tetragonal ordered Cd0.5Hg0.25Zn0.25Te (#115) by GAM => formation enthalpy -0.28 eV/atom
orthorhombic Pd3Na2Se4 (#69) by HSE06 hybrid DFT => formation enthalpy -0.74 eV/atom
tetragonal strontium disulfide (SrS2) (#140) by r2SCAN meta-GGA => formation enthalpy -1.64 eV/atom
Mo2GeSi3 (P4/nmm) by r2SCAN meta-GGA => formation enthalpy -0.36 eV/atom